{"formula": "gaseous SeH", "case": "name: selenium monohydride", "xc": "r²SCAN-D4//ωB97X-D3(BJ)", "remark": "this method's mean absolute error is over its lab check's limit", "electron affinity E(optimized neutral) − E(optimized anion) [eV]": 2.12}
{"formula": "gaseous (CH3)2CHNN", "xc": "ωB97M-V//ωB97X-D3(BJ)", "remark": "not checked against measurements", "adiabatic electron affinity for forming the anion as weakly bound fragments [eV]": 0.64}
{"formula": "gaseous Se(iPr)2", "case": "name: diisopropylselenium", "xc": "r²SCAN-D4//ωB97X-D3(BJ)", "remark": "not checked against measurements; the ion is at best metastable", "adiabatic electron affinity for forming the anion as weakly bound fragments [eV]": -0.22, "VDE of the anionic complex of weakly interacting fragments [eV]": 1.90}
{"formula": "gaseous AsH2(SiH3)", "case": "name: (silyl)arsine", "xc": "ωB97M-V//ωB97X-D3(BJ)", "remark": "not checked against measurements; the ion is at best metastable", "electron affinity E(optimized neutral) − E(optimized anion) [eV]": -0.45, "first VDE of the corresponding monoanion [eV]": 0.78}